r2SCAN+D3(BJ)-ATM run on TaMg2N3 (100) surface (Cmc2_1), 15.2 Å film finished: E_vac − E_CBM = 1.6 eV
r2SCAN+rVV10 run on Mg2SeI2, 2D sheet finished: E_vac − E_CBM = 3.3 eV
DFT-PBEsol run on BeRbF3 (001) surface (P2_12_12_1), 12.5 Å film finished: E_vac − E_CBM = 0.8 eV
DFT-PBEsol run on In2MnZr2S6 (C2/m), (010) surface, 10.9 Å film (remark: not the ground state) finished: E_vac − E_CBM = 4.7 eV
HISS run on NaCsTe (100) surface (P4/nmm), 10.5 Å film finished: E_vac − E_CBM = 1.5 eV
DFT-HSE06 run on Sc2Se3 (scandium sesquiselenide) (Fddd), (001) slab, 22.8 Å film finished: E_vac − E_CBM = 4.1 eV
rVV10 run on TaWReS6 (Cm), sheet, 2 layers (remark: doubtful) finished: E_vac − E_CBM = 4.6 eV
HISS+SOC run on AlSb (P42/mnm), (001) surface, 10.9 Å film finished: E_vac − E_CBM = 4.0 eV; vs lab value: AlSb (zincblende, F-43m): electron affinity 3.65 eV
WC run on CdTlBr3 (001) surface (Pnma), 7.6 Å film finished: E_vac − E_CBM = 3.1 eV
sX-LDA run on AgBSe2, thin film exposing the (110) face, about 8 Å thick (on the ordered crystal's own axes), with Te for the outermost Se finished: E_vac − E_CBM = 3.9 eV
r2SCAN+D3(BJ) run on Ga2Mg2S2Se3 (P-3m1), 2D sheet, 1 layer finished: E_vac − E_CBM = 3.7 eV
r2SCAN+SOC run on NiWO4 (P21/c), (001) surface, 5.0 Å film finished: E_vac − E_CBM = 5.0 eV
HISS run on CoSb2O3Br2, Pb substituting for Sb in a sheet, 25% Pb (remark: not the ground state; doubtful) finished: E_vac − E_CBM = 4.8 eV
HSEsol run on SrGe2As2, 2D sheet finished: E_vac − E_CBM = 3.5 eV
r2SCAN+D3(BJ)-ATM run on ZnCu2I4 (101) surface (I-42m), 5.3 Å film finished: E_vac − E_CBM = 2.6 eV
HISS run on MgSiPAs (Cc), (010) surface, 16.5 Å film finished: E_vac − E_CBM = 4.1 eV
DFT-r2SCAN run on CaMgSb (I4/mmm), (100) surface, 4.4 Å film finished: E_vac − E_CBM = 3.2 eV
DFT-HSE06 run on ordered Mg0.5Hg0.5S (010) surface (Pmc2_1), 21.0 Å film finished: E_vac − E_CBM = 4.5 eV
HSEsol run on InAl4As3Sb2 (C2), (100) surface, 14.1 Å film finished: E_vac − E_CBM = 4.4 eV
r2SCAN+rVV10 run on MoWZrS6 (Cm), 2D sheet, 2 layers finished: E_vac − E_CBM = 6.0 eV
DFT-HSE06 run on WRaF6 (11-20) surface (R-3m), 7.6 Å film finished: E_vac − E_CBM = 3.2 eV
DFT-PBEsol run on Rb2AgTaS4 (Fddd), (010) surface, 10.1 Å film finished: E_vac − E_CBM = 3.2 eV
HISS+SOC run on V2TiBaO8 (110) surface (C2/m), 14.1 Å film finished: E_vac − E_CBM = 3.3 eV
optB88-vdW run on Sn2CaS5 (Pmmn), 2D sheet, 1 layer finished: E_vac − E_CBM = 5.2 eV
r2SCAN+D3(BJ) run on Li2HCl (11-20) surface (R-3m), 5.0 Å film finished: E_vac − E_CBM = 1.3 eV
DFT-HSE06 run on ordered Ga0.6Al0.4Sb (100) surface (C2), 9.7 Å film finished: E_vac − E_CBM = 4.1 eV
DFT-PBEsol run on BiCaO2Cl (010) surface (P2_1/m), 10.2 Å film finished: E_vac − E_CBM = 2.4 eV
HISS run on MoSSe (R3m), 2D sheet, 4 layers (remark: doubtful) finished: E_vac − E_CBM = 3.6 eV
PBEsol+SOC run on SrPo (Fm-3m), (001) surface, 13.5 Å film finished: E_vac − E_CBM = 2.8 eV
DFT-HSE06 run on ordered Mg0.25Zn0.75S (010) surface (Cm), 3.8 Å film finished: E_vac − E_CBM = 2.8 eV
TASK run on TlHBr2 (I4/mcm), (100) surface, 7.3 Å film finished: E_vac − E_CBM = 1.7 eV
rVV10 run on BeTlSbCl6 (P3), sheet, 2 layers (remark: doubtful) finished: E_vac − E_CBM = 2.0 eV